Task: estimate the LAK on r²SCAN geometries result for a Ga atom (neighbours O at 1.84, 1.85 and 1.85 Å; nearest metal Ga at 3.06 Å; 1.69 Å from the defect) with the most spin in its sphere at an O vacancy with one H 4.3 Å away (charge 0; as H on metal; the missing O was bonded to 3 Ga; the metals nearest to the vacant site are Ga at 1.7 Å, Zn at 2.0 Å, In at 2.1 Å, Ga at 3.1 Å and Zn at 3.4 Å) in amorphous In-Ga-Zn oxide (In:Ga:Zn = 1:4:1) (remark: not checked against measurements; a learned potential made the glass; the isotropic part lacks core polarization; this form is never the stable one in HSE06).
Answer: ⁶⁹Ga Fermi-contact hyperfine constant 1846 MHz, principal hyperfine parameter Aii(⁶⁹Ga), smallest by absolute value 1771 MHz, intermediate-magnitude principal value of the ⁶⁹Ga hyperfine tensor 1774 MHz and principal value of A(⁶⁹Ga) with the largest magnitude 1994 MHz